HSE run on O-site F in amorphous Ga-Zn mixed oxide ([Ga]:[Zn] = 5:1), at an O site with original bond lengths of 1.81 and 1.92 Å (Ga–O) and 2.02 Å (Zn–O) (remark: a learned potential made the glass; not checked against measurements; one site in one model) finished: ΔE_rxn of O vacancy filling (½F₂ reference, charge 0 → +1, E_F = E_C, negative when favored) = -3.72 eV, ΔE_rxn of O vacancy filling (½F₂ reference, charge +2 → +1, E_F = E_C, negative when favored) = -5.09 eV
HSE run on Cl on O's site in amorphous In-Ga oxide (In:Ga = 3:1), mean over sites (remark: a learned potential made the glass; not checked against measurements) finished: ΔE_rxn of O vacancy filling (½Cl₂ reference, charge +2 → +1, E_F = E_C, negative when favored) = -1.03 eV